Simulation summary

Compound  Space group  System  Method  Result  expt.
ThMnSiC  P4/nmm, no. 129  -  r2SCAN  density 8.23 g/cc; decomposition energy (negative if stable) 17 meV per atom; cohesive energy (E_coh) 5.89 eV/atom; D(EF) 0.44 per eV per atom  -
LiRhGeO4  Imma, no. 74  -  r2SCAN  density 5.63 g/cc; decomposition energy (negative if stable) -58 meV per atom; cohesive energy (E_coh) 4.86 eV/atom  LiRhGeO4 (spinel): density 5.55 g/cm³ (X-ray density)
KInSe2  R-3m, no. 166  -  r2SCAN  density 4.73 g/cc; decomposition energy (negative if stable) 56 meV per atom; cohesive energy (E_coh) 3.13 eV/atom  -
MgTi2Se4  Fd-3m  -  r2SCAN  density 4.47 g/cc; decomposition energy (negative if stable) 52 meV per atom; cohesive energy (E_coh) 4.37 eV/atom; D(EF) 0.50 per eV per atom  -
TlLuF6  P-6m2  -  r2SCAN+rVV10  density 9.18 g/cc; cohesive energy (E_coh) 4.71 eV/atom  -
Li3Cu5S5  P3m1  -  r2SCAN  density 4.13 g/cc; cohesive energy (E_coh) 3.66 eV/atom; D(EF) 0.363 per eV per atom  -
Be2HfS4  P-3m1, no. 164  -  r2SCAN+rVV10  density 4.13 g/cc; decomposition energy (negative if stable) 91 meV per atom; cohesive energy (E_coh) 5.21 eV/atom  -
orthorhombic KH2AsO4  -  -  r2SCAN+rVV10  density 2.96 g/cc; decomposition energy (negative if stable) -26 meV per atom; cohesive energy (E_coh) 3.99 eV/atom  KH2AsO4 (tetragonal, I-42d): density 2.879 g/cm³
A15 Nb3Ga  Pm-3n  -  PBE  density 8.32 g/cc; decomposition energy (negative if stable) 41 meV per atom; cohesive energy (E_coh) 6.08 eV/atom; D(EF) 1.71 per eV per atom  -
LaAu2Ga2  P4/nmm, no. 129  no spin  r2SCAN  density 10.72 g/cc; cohesive energy (E_coh) 4.05 eV/atom; D(EF) 0.54 per eV per atom  -
K3W4O13  I4/mmm  -  r2SCAN+U  density 6.90 g/cc; D(EF) 0.06 per eV per atom  -
Mg3Zr4In13  P4/m, no. 83  -  r2SCAN  density 7.21 g/cc; decomposition energy (negative if stable) 30 meV per atom; cohesive energy (E_coh) 3.22 eV/atom; D(EF) 0.43 per eV per atom  -
Bi2Se3  Pbcn  no spin  r2SCAN+rVV10  density 7.30 g/cc; cohesive energy (E_coh) 3.02 eV/atom  Bi2Se3 (R-3m): density 7.51 g/cm³ (298 K), cohesive energy 2.62 eV per atom (heats of formation)
HfFe4P2  P4_2/mnm, no. 136  -  r2SCAN  density 8.70 g/cc; decomposition energy (negative if stable) 4 meV per atom; cohesive energy (E_coh) 5.11 eV/atom; D(EF) 0.56 per eV per atom  -
Sr2CaRuO6  Fm-3m  -  PBE  density 4.86 g/cc; cohesive energy (E_coh) 5.20 eV/atom; D(EF) 0.54 per eV per atom  -
rhombohedral Cr2Se3  R-3, no. 148  -  PBE  density 5.74 g/cc; decomposition energy (negative if stable) -13 meV per atom; cohesive energy (E_coh) 3.75 eV/atom; D(EF) 0.03 per eV per atom  Cr2Se3 (M (monoclinic, I2/m), C2/m): density 5.84 g/cm³ (X-ray density); Cr2Se3 (phase not stated): cohesive energy 3.47 eV per atom (heats of formation)